{"formula": "LaRhP", "sg": "I4₁md, tetragonal", "xc": "r2SCAN-L", "density of states within about 0.4 eV of the Fermi level [states/eV per atom]": 0.580}
{"formula": "CaMgGe", "sg": "Pnma", "case": "As substituting for Ge, 1 in 8", "xc": "DFT-HSE06", "remark": "doubtful: it includes the strain energy of another functional's geometry", "substitution energy [eV]": -0.71}
{"formula": "Cr₂GaN", "sg": "R3m, rhombohedral", "case": "(11-20) face, 8.5 Å slab", "xc": "DFT-PBEsol", "remark": "doubtful", "surface energy [J/m²]": 1.91}
{"formula": "AuAlClBr3", "sg": "P1", "xc": "r2SCAN+D4", "mean electron mass [electron masses]": 0.44}